AlCr3O6 (space group R-3) by r2SCAN -> calculated smallest valence-to-conduction band separation at the same k-point 2.41 eV
Bi2S3 (space group Pnma) by HSE06+D3 -> calculated smallest valence-to-conduction band separation at the same k-point 1.92 eV, calculated band gap in the presence of spin-orbit coupling 1.38 eV, density ρ 7.23 g cm⁻³, decomposition energy (negative if stable) -91 meV atom⁻¹ [lab value: band gap 1.3 eV (298 K), density 6.73 g/cm³; Bi2S3 (Pnma): smallest direct gap 1.7 eV (electrodeposited film)]
AlZn2MgCuSe2S3 (space group C2221) by HSE06 -> calculated smallest valence-to-conduction band separation at the same k-point 2.83 eV, density ρ 3.91 g cm⁻³, decomposition energy (negative if stable) 28 meV atom⁻¹
Al2GaCoO6 (space group R3) by HSE06 -> calculated smallest valence-to-conduction band separation at the same k-point 4.67 eV, calculated band gap in the presence of spin-orbit coupling 4.65 eV
GaRbSe3 (space group P21/c) by HSE06 -> calculated smallest valence-to-conduction band separation at the same k-point 2.63 eV
Zr2N2Po (space group P21/m) by HSE06 -> calculated smallest valence-to-conduction band separation at the same k-point 1.18 eV, calculated band gap in the presence of spin-orbit coupling 0.48 eV
ZnMg3O4 (space group Pm-3m) by HSE06 -> calculated smallest valence-to-conduction band separation at the same k-point 5.29 eV, density ρ 4.46 g cm⁻³, decomposition energy (negative if stable) 30 meV atom⁻¹
Gd2Si2O7 (space group Pnma) by HSE06 -> calculated smallest valence-to-conduction band separation at the same k-point 6.91 eV